Calculated properties

An interstitial Pd atom (Pd_i) in orthorhombic SrBi2Ta2O9 [Cmc21] (optimal growth conditions for doping, Pd at 0 eV on a chemical-potential scale where the pure element is 0) was studied in r²SCAN with HSE06 band edges (remark: a lower state may be missing; not checked against measurements), where its formation energy in the +4 charge state with the Fermi level at the valence band maximum equals -4.84 eV, its formation energy in the +3 charge state with the Fermi level at the valence band maximum equals -3.69 eV, its formation energy in the +2 charge state with the Fermi level at the valence band maximum equals -2.45 eV, its formation energy in the +1 charge state with the Fermi level at the valence band maximum equals -0.01 eV, its formation energy in the 0 charge state with the Fermi level at the valence band maximum equals 2.61 eV and its energy of defect formation with the Fermi level at the gap centre equals 1.32 eV. Within r²SCAN with HSE06 band edges, Zr-site B (B_Zr) in zircon (ZrSiO4) (dopant-favourable growth limit, (Δμ_B, Δμ_Zr) = (-4.7, -9.29) eV with respect to the elements) (remark: not checked against measurements) is found to have a formation energy in the +3 charge state with the Fermi level at the valence band maximum of 3.33 eV, a formation energy in the +2 charge state with the Fermi level at the valence band maximum of 3.92 eV, a formation energy in the +1 charge state with the Fermi level at the valence band maximum of 4.62 eV, a formation energy in the -1 charge state with the Fermi level at the valence band maximum of 7.05 eV and an energy of defect formation with the Fermi level at the gap centre of 3.83 eV. Within r²SCAN with HSE06 band edges, interstitial C in HfO2 [P42/nmc] (in the growth that favours it most, with chemical potentials relative to the elements of 0 eV for C) (remark: a lower state may be missing; not checked against measurements) is found to have a formation energy in the -1 charge state with the Fermi level at the valence band maximum of 10.03 eV. An interstitial Ag atom (Ag_i) in cubic ZnTe [F-43m] (optimal growth conditions for doping, Ag at 0 eV on a chemical-potential scale where the pure element is 0) was studied in r²SCAN+rVV10 with HSE06 band edges (remark: a lower state may be missing; not checked against measurements), where its formation energy in the +1 charge state with the Fermi level at the valence band maximum equals 0.31 eV and its energy of defect formation with the Fermi level at the gap centre equals 1.47 eV. Within r²SCAN with HSE06 band edges, interstitial Pd in Al7BN8 [Cm] (an ordered alloy, in the growth that favours it most, with chemical potentials relative to the elements of -0.13 eV for Pd) (remark: a lower state may be missing; the host itself is unstable; the chemical potentials are unsure; not checked against measurements) is found to have a formation energy in the +2 charge state with the Fermi level at the valence band maximum of 0.81 eV, a formation energy in the +1 charge state with the Fermi level at the valence band maximum of 1.72 eV, a formation energy in the 0 charge state with the Fermi level at the valence band maximum of 3.40 eV and an energy of defect formation with the Fermi level at the gap centre of 3.40 eV. P-site Ge (Ge_P) in cubic GaAl3P4 [P-43m] (ordered alloy, at the chemical-potential limit that minimizes the defect formation energy, μ_Ge = 0 eV and μ_P = -1.05 eV referenced to the elements) was studied in r²SCAN with HSE06 band edges + a polaron self-interaction correction (remark: not checked against measurements), where its formation energy in the 0 charge state with the Fermi level at the valence band maximum equals 1.51 eV. Zn-site Co (Co_Zn) in tetragonal MgZnSe2 [P-4m2] (ordered alloy, at the chemical-potential limit that minimizes the defect formation energy, μ_Co = 0 eV and μ_Zn = -1.02 eV referenced to the elements) was studied in r²SCAN+rVV10 with HSE06 band edges (remark: not checked against measurements), where its formation energy in the +1 charge state with the Fermi level at the valence band maximum equals -0.04 eV, its formation energy in the 0 charge state with the Fermi level at the valence band maximum equals 0.17 eV, its formation energy in the -1 charge state with the Fermi level at the valence band maximum equals 2.85 eV and its energy of defect formation with the Fermi level at the gap centre equals 0.17 eV. Na on Ti's site in cubic SrTiO3 [Pm-3m] (in the growth that favours it most, with chemical potentials relative to the elements of -1.91 eV for Na and -8.87 eV for Ti) was studied in r²SCAN with HSE06 band edges (remark: not checked against measurements), where its formation energy in the +1 charge state with the Fermi level at the valence band maximum equals 3.06 eV and its formation energy in the -1 charge state with the Fermi level at the valence band maximum equals 4.76 eV. Within r²SCAN with HSE06 band edges + a hydrogenic model with r²SCAN's band mass, interstitial Li in zinc-blende AlP [F-43m] (in the growth that favours it most, with chemical potentials relative to the elements of -0.73 eV for Li) (remark: a lower state may be missing; not checked against measurements) is found to have a formation energy in the 0 charge state with the Fermi level at the valence band maximum of 1.18 eV. Within r²SCAN with HSE06 band edges, an interstitial Ag atom (Ag_i) in HfZrO4 [P-1] (ordered alloy, at the chemical-potential limit that minimizes the defect formation energy, μ_Ag = 0 eV referenced to the element) (remark: a lower state may be missing; not checked against measurements) is found to have a formation energy in the +2 charge state with the Fermi level at the valence band maximum of -0.20 eV, a formation energy in the +1 charge state with the Fermi level at the valence band maximum of 1.44 eV, a formation energy in the 0 charge state with the Fermi level at the valence band maximum of 6.13 eV, a formation energy in the -1 charge state with the Fermi level at the valence band maximum of 10.57 eV and an energy of defect formation with the Fermi level at the gap centre of 4.13 eV. Within r²SCAN with HSE06 band edges, an interstitial Ar atom (Ar_i) in rhombohedral YOF [R-3m] (optimal growth conditions for doping, Ar at 0 eV on a chemical-potential scale where the pure element is 0) (remark: a lower state may be missing; not converged with the cell's size; not checked against measurements) is found to have a formation energy in the -1 charge state with the Fermi level at the valence band maximum of 11.07 eV. Interstitial Pd in MgZnO2 [Pmc21] (an ordered alloy, in the growth that favours it most, with chemical potentials relative to the elements of 0 eV for Pd) was studied in r²SCAN with HSE06 band edges (remark: a lower state may be missing; the defect may not keep this charge in a larger cell; an unsure finite-size correction; not checked against measurements), where its formation energy in the +4 charge state with the Fermi level at the valence band maximum equals 0.16 eV. Within r²SCAN+rVV10 with HSE06 band edges + a hydrogenic model with r²SCAN's band mass, As-site Si (Si_As) in cubic Al4Sb3As [P-43m] (ordered alloy, at the chemical-potential limit that minimizes the defect formation energy, μ_Si = 0 eV and μ_As = -1.22 eV referenced to the elements) (remark: not checked against measurements) is found to have a formation energy in the 0 charge state with the Fermi level at the valence band maximum of 1.05 eV. Te-site P (P_Te) in cubic Mg3CdTe4 [P-43m] (ordered alloy, at the chemical-potential limit that minimizes the defect formation energy, μ_P = -0.19 eV and μ_Te = -0.83 eV referenced to the elements) was studied in r²SCAN+rVV10 with HSE06 band edges + a polaron self-interaction correction (remark: not checked against measurements), where its formation energy in the 0 charge state with the Fermi level at the valence band maximum equals 1.46 eV. Within r²SCAN+rVV10 with HSE06 band edges, an interstitial Cl atom (Cl_i) in triclinic Ge4SeS3 [P-1] (ordered alloy, at the chemical-potential limit that minimizes the defect formation energy, μ_Cl = -1.44 eV referenced to the element) (remark: a lower state may be missing; not converged with the cell's size; not checked against measurements) is found to have a formation energy in the +3 charge state with the Fermi level at the valence band maximum of 1.69 eV, a formation energy in the +2 charge state with the Fermi level at the valence band maximum of 1.91 eV, a formation energy in the +1 charge state with the Fermi level at the valence band maximum of 0.98 eV, a formation energy in the -1 charge state with the Fermi level at the valence band maximum of 2.33 eV and an energy of defect formation with the Fermi level at the gap centre of 1.52 eV. Mo-site Be (Be_Mo) in rhombohedral MoS2 (Δμ_i = 0 for all elements, relative to the elemental phases) was studied in HSE06 (remark: a hybrid suits this metal reservoir poorly; not checked against measurements), where its formation energy in the 0 charge state with the Fermi level at the valence band maximum equals 5.11 eV.